{"formula": "Cd₄HgSeTe₄", "sg": "Cm, #8", "case": "vanadium incorporated on the Cd sublattice (site 4 of 4), on 1 of 12 sublattice sites", "xc": "r2SCAN+D3(BJ)-ATM", "substitution energy [eV]": 0.79}
{"formula": "Sr₂PtZn₃Ga₄", "sg": "C222, #21", "case": "Al incorporated on the Zn sublattice (5-fold site), on 1 of 9 sublattice sites", "xc": "BEEF-vdW", "remark": "doubtful: it includes the strain energy of another functional's geometry", "substitution energy [eV]": 0.06}
{"formula": "D88 Zr₅Si₃", "case": "Sn incorporated on the Si sublattice, on 1 of 12 sublattice sites", "xc": "DFT (LDA)", "remark": "doubtful: it includes the strain energy of another functional's geometry", "substitution energy [eV]": 0.91}
{"formula": "Mg₃Cd₃S₂Se₄", "sg": "P3m1, #156", "case": "Sb incorporated on the Cd sublattice (next to 3 S and 1 Se), on 1 of 12 sublattice sites", "xc": "DFT (r2SCAN)", "substitution energy [eV]": 2.85}
{"formula": "CaPtPdGa₂", "sg": "I4̄m2, #119", "case": "Sn incorporated on the Ga sublattice, on 1 of 10 sublattice sites", "xc": "optB86b-vdW", "remark": "doubtful: it includes the strain energy of another functional's geometry", "substitution energy [eV]": 0.45}
{"formula": "InAl₉Sb₁₀", "sg": "P1, #1", "case": "Sn incorporated on the Al sublattice (site 9 of 9), on 1 of 18 sublattice sites", "xc": "r2SCAN+D3(BJ)-ATM", "substitution energy [eV]": 1.32}
{"formula": "NiAu₇", "sg": "Fm3̄m, #225", "case": "Pt incorporated on the Au sublattice (next to 10 Au and 2 Ni), on 1 of 28 sublattice sites", "xc": "hybrid DFT (HSE06)", "substitution energy [eV]": -0.03}
{"formula": "Ir₇Al", "sg": "Fm3̄m, #225", "case": "Hg incorporated on the Al sublattice, on 1 of 4 sublattice sites", "xc": "r2SCAN+SOC", "substitution energy [eV]": 3.58}
{"formula": "HfTi4C2N3", "sg": "R3m", "case": "S substituting for C (next to 6 Ti), 1 in 8", "xc": "DFT (r2SCAN)", "substitution energy [eV]": 0.44}
{"formula": "hexagonal LuH₃", "case": "Zr incorporated on the Lu sublattice, on 1 of 6 sublattice sites", "xc": "r2SCAN+D3(BJ)-ATM+SOC", "substitution energy [eV]": 1.00}
{"formula": "AgNCO", "sg": "P2₁/m, #11", "case": "Br incorporated on the C sublattice, on 1 of 8 sublattice sites", "xc": "DFT (LDA)", "remark": "doubtful: it includes the strain energy of another functional's geometry", "substitution energy [eV]": 4.31}
{"formula": "Ga₇P₂As₂Sb₃", "sg": "P1, #1", "case": "Zn incorporated on the Ga sublattice (next to 4 Sb), on 1 of 14 sublattice sites", "xc": "BLYP+D3(BJ)", "remark": "doubtful: it includes the strain energy of another functional's geometry", "substitution energy [eV]": 0.49}
{"formula": "MgY₃Ag₄", "sg": "P4/mmm, #123", "case": "In incorporated on the Ag sublattice, on 1 of 16 sublattice sites", "xc": "DFT (LDA)", "remark": "doubtful: it includes the strain energy of another functional's geometry", "substitution energy [eV]": -0.39}
{"formula": "Hf₂Sn₂S₇Se", "sg": "P3m1, #156", "case": "In incorporated on the Sn sublattice (next to 6 S), on 1 of 6 sublattice sites", "xc": "rev-vdW-DF2", "substitution energy [eV]": 0.77}
{"formula": "Ag₂HgGeS₂Se₂", "sg": "Fmm2, #42", "case": "Bi incorporated on the Se sublattice, on 1 of 8 sublattice sites", "xc": "DFT (PBEsol)", "substitution energy [eV]": 1.12}
{"formula": "Ir₄InSe₈", "sg": "I4̄m2, #119", "case": "Pt incorporated on the Ir sublattice, on 1 of 8 sublattice sites", "xc": "hybrid DFT (HSE06)", "substitution energy [eV]": -0.69}